First-principles data

When ZnCd2Te3(1 1 0) surface [Cmc21, No. 36] (film 4.4 angstroms in thickness) is calculated with RPBE, the ionization energy is 5.45 eV. When GaIn3As2Sb2(0 1 0) surface [Cm, No. 8] (film 4.4 angstroms in thickness) is calculated with DFT (r2SCAN), the E_vac − E_CBM is 3.65 eV. We ran DFT-PBEsol on orthorhombic iron ditelluride(0 0 1) surface (film 7.7 angstroms in thickness) and found that its net magnetization is 0.33 Bohr magnetons per atom. When a neutral P_i center in GaBPAs [R3m, No. 160] (28-atom supercell, elemental reference states) is calculated with DFT (LDA) (remark: doubtful: it includes the strain energy of another functional's geometry), the E_form is 1.11 eV. We ran DFT-PBEsol on a Fe_Ir center in Al4CuIr [R-3m, No. 166] (substituted fraction x = 1/4) (remark: doubtful: it includes the strain energy of another functional's geometry) and found that its substitution energy E_sub is 1.88 eV. We ran DFT (r2SCAN) on a B_Si center (site 2 of 2) in GeSi5N8 [I-4, No. 82] (substituted fraction x = 1/10) and found that its computed largest energy gap near the Fermi level is 4.136 eV and its computed HOMO-LUMO energy gap ΔE_HL is 0.000 eV. We ran DFT (LDA) on AlNiCoAs(0 1 0) surface [Pmc21, No. 26] (film 5.7 angstroms in thickness) and found that its mean NN distance is 2.273 Å, its film thickness measured between the outermost atomic centers is 4.461 Å and its shortest interatomic distance is 2.227 Å. We ran DFT-PBEsol on the (100) surface of In2AlP3 [I-4m2] (6.1 Å film) and found that its computed VBM–CBM gap is 0.43 eV. When Y2Bi2Se3Te3 [Cm] is calculated with PBE+D3(BJ), the electron effective mass m* is 0.22 m0. We ran DFT-PBEsol on MgAl2O4 (magnesium aluminate) [Imma, No. 74] and found that its cell parameter a is 5.660 Å, its lattice parameter b is 5.730 Å and its unit cell dimension c is 8.062 Å. We ran HSE06@PBE on HfZrO4 [P21/m] and found that its computed VBM–CBM gap is 6.25 eV. When SnGeSe2 [Pmc21, No. 26] is calculated with HSE06@PBE, the computed VBM–CBM gap is 1.08 eV. We ran DFT (LDA) on a neutral Zn vacancy (site 1 of 5) in CdZn5S6 [P3m1] (36-atom cell, from the pure elements) (remark: doubtful: it includes the strain energy of another functional's geometry) and found that its E_form is 4.22 eV. When Mg substituting for Bi in CuBi [P63/mmc] (1 in 16) is calculated with DFT-PBE (remark: doubtful: the average over energy may be far from the value at the Fermi level itself, and can even change the other way), the N(E) within ~0.4 eV of E_F is 0.370 states/eV per atom. We ran DFT-PBEsol on Zr3CN [R-3, No. 148] and found that its volume per atom is 14.6 Å³/atom. We ran rev-vdW-DF2 on an isolated sheet of MoTeSe [C2/m, No. 12] (2L) and found that its ionization energy is 5.13 eV. We ran DFT-PBE on a Ga_Ge center (site 1 of 6) in Ge6Si [P-1, No. 2] (substituted fraction x = 1/24) and found that its cell parameter a is 4.022 Å, its lattice parameter b is 9.073 Å, its unit cell dimension c is 9.890 Å, its average distance from the dopant site to its 4 nearest neighbors is 2.460 Å and its per-atom volume change ΔV/V_0 is 0.064 %. When ZrHfCN(1 1 0) surface [P4/mmm, No. 123] (film 6.9 angstroms in thickness) is calculated with DFT-PBE, the workfunction is 2.90 eV. When ZrO2 (zirconia) [P42/nmc, No. 137] is calculated with HSEsol, the computed lowest direct band-gap energy E_dir is 5.806 eV. When ZrO2 (tetragonal, P42/nmc) is measured, the smallest direct gap is 5.87 eV (film, nanostructure, 5 nm layers in Al2O3 nanolaminate, Al2O3 absorption subtracted, optical transmission and reflection). When GaInSe2 [R3m, No. 160] is calculated with PET-MAD-S 1.6+D3(BJ) (machine-learned potential), the minimum optical phonon frequency ω_min at the Γ point (imaginary modes negative) is 45.70 cm-1. When a Cd_Pd center (next to 2 Pd, 8 Si and 4 Ti) in Pd2MoTiSi4 [P4/mmm, No. 123] (substituted fraction x = 1/8) is calculated with DFT-PBEsol, the N(E) within ~0.4 eV of E_F is 0.457 states/eV per atom. When MoTa3S8 [Cm, No. 8] is calculated with PBE+D3(BJ), the density is 6.775 g/cm3, the mean NN distance is 2.437 Å, the cell parameter a is 12.45 Å, the lattice parameter b is 6.531 Å, the unit cell dimension c is 5.665 Å and the cell angle beta (conventional cell) is 107.6 degrees. We ran PBE+D3(BJ) on In2SSe2 [Cm, No. 8] and found that its volume per atom is 25.0 Å³/atom. When a neutral Hf vacancy in HfTaNbC3 [Imm2] (30-atom cell, from the pure elements) is calculated with DFT-PBEsol, the E_form is 6.15 eV.